DFT results

| crystal | space group | functional | remark | result |
|---|---|---|---|---|
| Cu2ZrS3 | C2/m | r2SCAN | - | pressure coefficient of the band gap dE_g/dP -30.3 meV/GPa; calculated volumetric deformation potential of the energy gap 1.47 eV; calculated slope of the minimum direct gap vs. ln(V/V0) 1.03 eV; bulk modulus B 48.5 GPa |
| HfTi6In5 | Immm | r2SCAN | - | DOS at the Fermi level 0.66 per eV per atom |
| KEu2I5 | P21/c | r2SCAN+rVV10 | - | elastic constant C11 35.2 GPa; elastic constant C12 16.0 GPa; elastic constant C13 16.0 GPa; elastic constant C22 35.0 GPa; elastic constant C23 13.4 GPa; elastic constant C33 30.3 GPa |
| YHf3Zr2N6 | C2/m | r2SCAN | - | visible light transmission (VLT) through a 10 nm film 58 %; spectral width of the indefinite-permittivity range 0.00 eV; average interband ε₂ between 800 and 2500 nm 42 |
| Sc8P3Te3Se | R-3m | r2SCAN | - | ρλ along the worst axis 75.3 ×10⁻¹⁶ Ω m² |
| AgAt (silver astatide) | F-43m | r2SCAN shifted to the HSE06 gap with spin–orbit coupling | - | direct optical absorption coefficient α at λ = 589 nm 8.5 per μm; η_max of an ideal 0.5 μm thick solar cell (direct transitions only) 23.5 % |
| ZnMnTi(PO4)3 | Cc | r2SCAN+U | - | magnetization M 0.2 Bohr magnetons per atom |
| Y2NiIn8 | P4/mmm | r2SCAN | - | L* (CIELAB colour) 85; CIELAB a* (+ red, − green) -1; CIE 1976 b* coordinate 1; metric chroma C*ab 2 |
| C15H14F2N2O | P21212 | r2SCAN+rVV10 shifted to the HSE06 gap | - | refractive index n (λ → ∞) 1.70; ion-clamped dielectric constant 2.89; refractive index at 589 nm 1.73; long-wavelength Δn 0.044; double refraction for 589 nm light 0.050; reciprocal dispersive power 29 |
| La2Au4InAl3 | P-4m2 | r2SCAN | - | L* (CIELAB colour) 80; CIELAB a* (+ red, − green) -5; CIE 1976 b* coordinate 11; metric chroma C*ab 12 |
| Ba3La3ScTe8 | R-3m | r2SCAN+rVV10 | - | avg. Bader vol. (Ba) 29.6 Å3; avg. Bader vol. (La) 24.5 Å3; avg. Bader vol. (Sc) 12.9 Å3; avg. Bader vol. (Te) 50.0 Å3 |
| Zr6GeSb2 | P-62m | r2SCAN | - | shortest Zr–Ge bond length 2.71 Å; shortest Zr–Sb bond length 2.92 Å |
| La2MgRh2 | Immm | r2SCAN | - | shortest Mg–Rh bond length 2.70 Å; shortest La–Rh bond length 3.05 Å |
| Sr3Zn4Ge2 | C2/m | r2SCAN | metallic, and in good metals electrons carry most of the heat | B/G ratio 1.50; longitudinal sound velocity 4.16 km/s; vt 2.47 km/s; average sound velocity 2.74 km/s; θ_Debye 280 K; lower limit of lattice thermal conductivity 0.60 W/(m K) |
| RaCrTeO6 | C2 | HSE06 | - | calculated energy gap 2.9 eV |
| HfZn8 | I4/mmm | r2SCAN | - | V/N 15 Å^3/atom |
| K2CeSi3O9 | P63/m | r2SCAN | - | principal component of the electric field gradient at the silicon site 3.02 ×10²¹ V/m²; electric field gradient asymmetry η at the silicon nucleus 0.92 |
| YMgAuGa | F-43m | r2SCAN | - | elastic constant C11 104 GPa; elastic constant C12 68.2 GPa; elastic constant C44 38.7 GPa |
| Cs2NaLi3Sb2 | Pm | HSE06 | - | calculated energy gap 1.3 eV |
| Sr2Pt4ZnSi3 | P-4m2 | r2SCAN | - | elastic constant C11 176 GPa; elastic constant C12 80.4 GPa; elastic constant C13 110 GPa; elastic constant C33 172 GPa; elastic constant C44 50.9 GPa; elastic constant C66 10.3 GPa |
| InTiNbO6 | P-31c | r2SCAN | - | conduction-band effective mass parallel to the ab plane 0.99 m_e; electron m* (∥ c) 1.2 m_e |
| Lu6RuO12 | R-3 | r2SCAN | - | Bader partial charge averaged over Lu sites 2.22 e; Bader partial charge averaged over Ru sites 2.23 e; Bader partial charge averaged over O sites -1.29 e |
| Ca2MgSn2 | P4/mbm | r2SCAN | - | magnetization 0.027 T; spin polarization at the Fermi level 28 % |
| La3Cu4Ge4 | Immm | r2SCAN | - | shortest Cu–Ge bond length 2.39 Å; shortest La–Cu bond length 3.17 Å |